tetragonal BaYbF$_{4}$ [I4$_{1}$/amd] | DFT-r2SCAN | density ρ: 6.37 g/cm^3 | energy relative to competing phases: 34 meV per atom | energy of cohesion: 5.33 eV per atom
ZnFeS2 [P-4m2] | DFT-r2SCAN | density ρ: 3.97 g/cm^3 | energy relative to competing phases: 37 meV per atom | energy of cohesion: 3.73 eV per atom
orthorhombic NaAg$_{2}$TaSeS$_{3}$ [Pmn2$_{1}$] | r2SCAN+rVV10 | density ρ: 4.98 g/cm^3 | energy relative to competing phases: 64 meV per atom | energy of cohesion: 4.20 eV per atom
monoclinic Sr$_{2}$Ti$_{3}$SnO$_{9}$ [Pm] | DFT-r2SCAN | density ρ: 5.20 g/cm^3 | energy of cohesion: 6.21 eV per atom